Formula, Symmetry, System, Method, Remark, Fermi velocity averaged over the Fermi surface [×10⁵ m/s]
TaSn2, "Fddd, No. 70", "r2SCAN-relaxed structure, a < b < c", LAK, -, 5.18
CaCu4In, "F-43m, No. 216", relaxed using the r2SCAN functional, r²SCAN+SOC, -, 6.20
LaRuSi, "P4/nmm, No. 129", relaxed using the r2SCAN functional, LAK, -, 3.85
AuPb3, "I-42m, No. 121", relaxed using the r2SCAN functional, DFT (r2SCAN), -, 6.37
Li4Ba3Bi4, Immm, "r2SCAN structure, axes a < b < c", DFT (r2SCAN), "without dispersion, so weakly bound layers or chains may lie too far apart", 4.00
LaNiC2, "Amm2, No. 38", "r2SCAN-relaxed structure, a < b < c", DFT (PBEsol), -, 3.18
L10 PtCd, -, relaxed using the r2SCAN functional, DFT (PBEsol), -, 11.4
Ta5Ge3, I4/mcm, r2SCAN structure, LAK, -, 3.69
ZrOsSi, "Pnma, No. 62", "geometry optimized at the r²SCAN level, axis convention b < a < c", LAK, "its Fermi surface is small, so slight doping could change this greatly; it has a gap, or nearly one, in some functional, so may be no metal", 2.86
Ta2Si, I4/mcm, r2SCAN structure, DFT (r2SCAN), -, 4.46
SrZnSi, "P63/mmc, No. 194", relaxed using the r2SCAN functional, hybrid DFT (HSE06), -, 4.23
KPb2, P63/mmc, r2SCAN structure, LAK, -, 8.41